Computed values

Within DFT-r2SCAN, a (10-10) slab of titanium aluminum carbide Ti2AlC (P6_3/mmc) (MAX-phase structure, 15.9 Å slab, relaxed in the 1×1 cell, a corrugated cut whose sides interlock by 0.88 Å, with Al outermost on both sides, for the Ti atom 2.25 Å below the outermost atom) (remark: r2SCAN probably overstates the clean faces' magnetism) is found to have an out-of-plane displacement Δz from the bulk site (positive outward) of -0.02 Å, a lateral atomic relaxation from the bulk-truncated position of 0.00 Å, a Bader charge of 1.48 e and a closest Ti-C contact of 2.084 Å.

Within DFT-r2SCAN, zirconium trialuminide(101) (I4/mmm) (D023 structure, slab thickness 15.6 Å, relaxed in a 1 × 1 lateral cell, separation between atomic planes 0.49 Å apart, outermost layer Al on both sides, one of the two slab faces, Al atom at a depth of 1.05 Å below the outermost atom) is found to have an out-of-plane displacement Δz from the bulk site (positive outward) of -0.04 Å, a lateral atomic relaxation from the bulk-truncated position of 0.02 Å, a Bader charge of -0.41 e and a d_min(Al-Al) of 2.8 Å.

Within DFT-r2SCAN, titanium disilicide(01-12) (P6_222) (C40 structure, 15.3 Å slab, relaxed in the 1×1 cell, cut between atomic planes 0.44 Å apart, with 1 Si per cell outermost on one side and 2 Si per cell on the other, on the side cut with 2 Si per cell outermost, for the Si atom 0.55 Å below the outermost atom) (remark: r2SCAN probably overstates the clean faces' magnetism) is found to have an out-of-plane displacement Δz from the bulk site (positive outward) of 0.21 Å, a lateral atomic relaxation from the bulk-truncated position of 1.31 Å, a Bader charge of -0.48 e and a d_min(Si-Si) of 2.326 Å.

Within DFT-r2SCAN, a (100) slab of CuPd intermetallic (Pm-3m) (Cu atom 1.46 Å below the topmost atom on the Pd-terminated side of a relaxed 17.9 Å thick (1×1) slab, other side Cu-terminated, cleaved between planes 1.49 Å apart) is found to have an out-of-plane displacement Δz from the bulk site (positive outward) of -0.02 Å, a lateral atomic relaxation from the bulk-truncated position of 0.00 Å, a Bader charge of 0.28 e and a closest Cu-Pd contact of 2.562 Å.

Within DFT-r2SCAN, a (001) slab of CuAu intermetallic (P4/mmm) (L1₀ structure, 17.9 Å slab relaxed in the 1×1 cell, cleavage plane between atomic layers separated by 1.79 Å, one face Cu-terminated and the other Au-terminated, on the Au-terminated face, the Cu atom lying 1.75 Å below the outermost atom) is found to have an out-of-plane displacement Δz from the bulk site (positive outward) of 0.02 Å, a lateral atomic relaxation from the bulk-truncated position of 0.00 Å, a Bader charge of 0.38 e and a closest Cu-Au contact of 2.667 Å.

Within DFT-r2SCAN, titanium monoaluminide(101) (P4/mmm) (L1_0 structure, 15.6 Å-thick slab, 1×1 cell, relaxed, cut at a 1.42 Å interplanar spacing, both surfaces Ti+Al-terminated, Ti site 0.09 Å beneath the topmost atom) (remark: r2SCAN probably overstates the clean faces' magnetism) is found to have an out-of-plane displacement Δz from the bulk site (positive outward) of -0.09 Å, a lateral atomic relaxation from the bulk-truncated position of 0.02 Å, a Bader charge of 0.66 e, a d_min(Ti-Ti) of 2.747 Å and a local magnetic moment of 1.03 μ_B.

Within DFT-r2SCAN, a (100) slab of Pt3Ti intermetallic (Pm-3m) (Cu₃Au-type (L1₂), asymmetric 15.7 Å slab, relaxed in a 1×1 surface cell, cut across a 1.96 Å interlayer gap, Pt/Ti mixed layer exposed on one side and Pt layer on the other, for the Pt atom lying 1.96 Å under the outermost atom of the mixed-layer side) is found to have an out-of-plane displacement Δz from the bulk site (positive outward) of 0.00 Å, a lateral atomic relaxation from the bulk-truncated position of 0.00 Å, a Bader charge of -0.55 e and a d_min(Pt-Pt) of 2.739 Å.

Within DFT-PBEsol, the non-close-packed step running along [11-2] on the (111) surface of nickel disilicide (fluorite structure, unreconstructed, Si-Ni-Si trilayer-terminated terraces, stoichiometric single-layer step, vicinal (597) surface, terrace width 13.3 Å, most stable edge termination in PBEsol at mid-range chemical potentials, lowest-coordinated atom 5-fold Si, for the 5-fold coordinated Ni atom (cutoff 2.80 Å)) is found to have an outward relaxation perpendicular to the vicinal surface relative to the bulk-terminated position of -0.20 Å, an average change from bulk in the lengths of bonds to neighboring atoms of -2.9 % and an occupied d-band center relative to the Fermi level of -2.51 eV.